Computed values

According to PBEsol, Al1 N6 Sc4 Y1 in Pm, No. 6 has a mean bond length at the Sc site for 6-fold coordination of 2.241 angstrom and a mean bond length at the Al site for 6-fold coordination of 2.196 angstrom.

According to PBEsol, Be2 La1 O5 Sc1 in Cc, No. 9 has a mean bond length at the Sc site for 6-fold coordination of 2.155 angstrom.

According to PBE, Al4 N6 Sc1 Y1 in Cm, No. 8 has a mean bond length at the Sc site for 6-fold coordination of 2.191 angstrom and a mean bond length at the Al site for 6-fold coordination of 2.140 angstrom.

At the r²SCAN level, Al2 In3 N6 Sc1 in P2/m, No. 10 shows a mean bond length at the Sc site for 6-fold coordination of 2.211 angstrom and a mean bond length at the Al site for 6-fold coordination of 2.175 angstrom.

At the r²SCAN level, Ga2 In1 N6 Sc2 Y1 in Cm, No. 8 shows a mean bond length at the Sc site for 6-fold coordination of 2.262 angstrom and a mean bond length at the Y site for 6-fold coordination of 2.331 angstrom.

According to r²SCAN, Ge1 O7 Sc2 Si1 in Cm, No. 8 has a mean bond length at the Sc site for 6-fold coordination of 2.128 angstrom.

According to r²SCAN, Y2ScAl2InN6 in C2/m has a mean bond length at the Sc site for 6-fold coordination of 2.242 angstrom and a mean bond length at the Al site for 6-fold coordination of 2.178 angstrom.

At the PBEsol level, Al1 N5 Sc2 Y2 in Cm, No. 8 shows a mean bond length at the Sc site for 6-fold coordination of 2.277 angstrom.

According to PBE, Al1 N3 Sc1 Y1 in C2/c, No. 15 has a mean bond length at the Sc site for 6-fold coordination of 2.275 angstrom and a mean bond length at the Y site for 6-fold coordination of 2.347 angstrom.

According to PBE, Al2 In1 N4 Sc1 in Cm, No. 8 has a mean bond length at the Sc site for 6-fold coordination of 2.222 angstrom and a mean bond length at the Al site for 6-fold coordination of 2.139 angstrom.

According to PBE, Sc2AlInN4 in Cm has a mean bond length at the Sc site for 6-fold coordination of 2.246 angstrom and a mean bond length at the Al site for 6-fold coordination of 2.146 angstrom.

At the r²SCAN level, In1 O3 Sc1 in Pna21, No. 33 shows a mean bond length at the Sc site for 6-fold coordination of 2.138 angstrom.

According to PBEsol, Al3 N5 Sc1 Y1 in Cm, No. 8 has a mean bond length at the Sc site for 6-fold coordination of 2.207 angstrom and a mean bond length at the Al site for 6-fold coordination of 2.121 angstrom.

According to PBEsol, N3 Sc2 Zr1 in Immm, No. 71 has a mean bond length at the Sc site for 6-fold coordination of 2.250 angstrom.

According to PBEsol, Al1 N5 Sc3 Y1 in Cm, No. 8 has a mean bond length at the Sc site for 6-fold coordination of 2.241 angstrom and a mean bond length at the Al site for 6-fold coordination of 2.189 angstrom.

At the PBEsol level, ScInGa2Al4O12 in P1 shows a mean bond length at the Sc site for 6-fold coordination of 2.099 angstrom.

At the r²SCAN level, Al4 In1 N6 Sc1 in C2/m, No. 12 shows a mean bond length at the Sc site for 6-fold coordination of 2.192 angstrom and a mean bond length at the Al site for 6-fold coordination of 2.093 angstrom.

At the PBE level, Al1 In3 N8 Sc2 Y2 in P2, No. 3 shows a mean bond length at the Sc site for 6-fold coordination of 2.287 angstrom and a mean bond length at the Al site for 6-fold coordination of 2.217 angstrom.

At the PBE level, Al1 Ga1 N6 Sc3 Y1 in C2, No. 5 shows a mean bond length at the Sc site for 6-fold coordination of 2.262 angstrom and a mean bond length at the Al site for 6-fold coordination of 2.175 angstrom.

At the r²SCAN level, N6 Sc5 Y1 in P2/m, No. 10 shows a mean bond length at the Sc site for 6-fold coordination of 2.279 angstrom.